{"compound": "tetragonal Mg2Ir5CoB2", "space_group": "P4/mbm, tetragonal", "system": "neutral iridium vacancy defect (VIr) (4-fold site), 40-atom supercell, referenced to the pure elements", "method": "PBEsol", "formation energy [eV]": 2.1}
{"compound": "orthorhombic Nb13Au3", "space_group": "Pmmm, orthorhombic", "system": "neutral gold on the niobium site (AuNb) (site 3 of 6), 32-atom simulation cell, Nb-rich chemical potentials", "method": "r²SCAN", "formation energy [eV]": 0.8}
{"compound": "Mg4STe3", "space_group": "Pmm2", "system": "neutral Mg vacancy (next to 4 Te), 32-atom cell, from the pure elements", "method": "vdW-DF", "remark": "doubtful: it includes the strain energy of another functional's geometry", "formation energy [eV]": 3.5}
{"compound": "tetragonal Ba2Ca4Bi3F2", "space_group": "I4/mmm, tetragonal", "system": "neutral hydrogen interstitial defect (H(i)), 33-atom supercell, referenced to the pure elements", "method": "MACE-MPA-0 (machine-learned potential)", "formation energy [eV]": -0.6}
{"compound": "Ru3IrCu2Al6", "space_group": "P4mm", "system": "neutral Cu-on-Ir antisite, 48-atom cell, from the pure elements", "method": "vdW-DF2", "remark": "doubtful: it includes the strain energy of another functional's geometry", "formation energy [eV]": 1.4}
{"compound": "Ti5GeSi2", "space_group": "Fmmm", "system": "neutral N interstitial, 32-atom cell, from the pure elements", "method": "HSE06", "remark": "doubtful: it includes the strain energy of another functional's geometry", "formation energy [eV]": -1.2}
{"compound": "hexagonal Zr4SnC2Sb", "space_group": "P-6m2, hexagonal", "system": "neutral hydrogen interstitial defect (H(i)), 32-atom supercell, referenced to the pure elements", "method": "PET-OMat-S (machine-learned potential)", "formation energy [eV]": 0.2}
{"compound": "SrAg2SiSSe3", "space_group": "P1", "system": "neutral Se vacancy (site 1 of 3), 32-atom cell, from the pure elements", "method": "r²SCAN", "formation energy [eV]": 2.0}
{"compound": "monoclinic Sn2Ge3C", "space_group": "Cm, monoclinic", "system": "neutral carbon vacancy defect (VC), 30-atom supercell, referenced to the pure elements", "method": "HSE06", "remark": "doubtful: it includes the strain energy of another functional's geometry", "formation energy [eV]": -1.5}
{"compound": "monoclinic ordered In0.625Al0.375Sb", "space_group": "Cm, monoclinic", "system": "neutral antimony vacancy defect (VSb) (site 5 of 8), 48-atom supercell, referenced to the pure elements", "method": "SevenNet-0+D3(BJ) (machine-learned potential)", "formation energy [eV]": 1.4}
{"compound": "PbSn3S4", "space_group": "Pm", "system": "neutral Sn vacancy (site 1 of 3), 32-atom cell, from the pure elements", "method": "LDA", "remark": "doubtful: it includes the strain energy of another functional's geometry", "formation energy [eV]": 2.4}
{"compound": "BaMgS2O8", "space_group": "R-3", "system": "neutral Mg vacancy, 48-atom cell, from the pure elements", "method": "r²SCAN+D3(BJ)", "formation energy [eV]": 11.5}